{"compound": "AgScSe2", "space_group": "R-3m", "method": "HSE06", "calculated band gap [eV]": 1.92}
{"compound": "ZnBeGe2N4", "space_group": "I-4", "method": "r²SCAN", "density [g/cm³]": 5.59, "energy above competing phases [meV/atom]": 38, "cohesive energy [eV/atom]": 4.54}